m-HfO$_2$, Os-for-Hf substitution (OsHf), charge +1, spin 3/2, about C1 symmetry, nucleus: O with 3 Hf at 2.06 to 2.13 Å, 2.77 Å from the atom with the most spin / PBEsol on HSE06 geometries / ¹⁷O Fermi contact term: -4.13 MHz / A$_{dip}$(¹⁷O) (A∥ = A$_{iso}$ + 2A_dip): -2.17 MHz / ¹⁷O quadrupolar coupling constant C$_Q$: 1.44 MHz / N↑ − N↓ in the atom's Voronoi cell: 0.043 electrons
hydroxylated α-cristobalite SiO$_2$(101) (4.9 OH/nm², single silanols), etch step (*CH2)SiF3 + H2O(g) → *CH3 + SiF3(OH)(g) (H2O breaking the last Si-C back bond), 1.63 nm² surface cell / r2SCAN+rVV10 (remark: not checked against measurements) / reactant adsorption energy (negative if bound): -0.61 eV / relative energy of the separated products (separated reactants = 0): -0.66 eV / E(separated products) − E(separated reactants) at the best site found: -0.72 eV / reaction energy before product desorption (relative to isolated reactants): -1.35 eV / desorption energy of the gas-phase product: 0.69 eV